Within r2SCAN meta-GGA, Nb2Sn2S7Se (P3m1) is found to have a density of electronic states g(E) within roughly 0.4 eV on either side of the Fermi level of 0.327 states/eV per atom.
The point defect Ni_Pt in 1T-platinum disulphide (1 in 9) was studied in r2SCAN+rVV10, where its length of lattice vector a equals 3.529 angstrom, its c-axis length equals 5.139 angstrom, its mean dopant–neighbour distance over the 6 closest atoms equals 2.291 angstrom and its volumetric strain based on volume per atom equals -1.026 %.
Ni9Ga3B2C (P-3m1) was studied in HSE06 hybrid DFT, where its atomic volume equals 10.7 Å³ per atom.
Within HSE06 hybrid DFT, Ti3Cu2 (I4/mmm) is found to have a density of electronic states g(E) within roughly 0.2 eV on either side of the Fermi level of 0.769 states/eV per atom.
Within DFT (PBEsol), Ru2CoAl3 (P-3m1) is found to have an atomic volume of 12.6 Å³ per atom.
The point defect W_S^0 (site 1 of 5) in WMo2S5Te (P3m1) (63-atom cell, from the pure elements) was studied in r2SCAN+rVV10, where its formation energy equals 6.23 eV.
Within r2SCAN meta-GGA, the point defect V_Pd^0 in BaPdBiSb (P21/m) (32-atom cell, from the pure elements) (remark: doubtful: it includes the strain energy of another functional's geometry) is found to have a formation energy of 0.87 eV.
The (001) surface of RuIr (Pmma) (14.1 Å film) was studied in DFT (PBEsol), where its work function φ equals 5.45 eV.
Ti5Mn4Ru (P4/mmm) was studied in r2SCAN meta-GGA (remark: doubtful), where its density of electronic states g(E) within roughly 0.4 eV on either side of the Fermi level equals 0.798 states/eV per atom, its spin polarization near the Fermi level equals -63.14 % and its maximum spin magnetic moment on a single atom equals 2.234 μ_B.
BaMgPdAl(11-20) surface (R3m) (11.2 Å film) was studied in DFT (PBEsol), where its density of electronic states g(E) within roughly 0.2 eV on either side of the Fermi level equals 0.786 states/eV per atom.
The (11-20) surface of Ni2AgAl3 (P3m1) (6.9 Å film) was studied in r2SCAN meta-GGA, where its calculated band gap equals 0.00 eV.
Within TM, Sc4SeS3Te2 (Cm) (remark: doubtful: it includes the strain energy of another functional's geometry) is found to have a mixing energy relative to Sc2Se2Te and Sc2S2Te in the R3m structure of 5.831 meV/atom.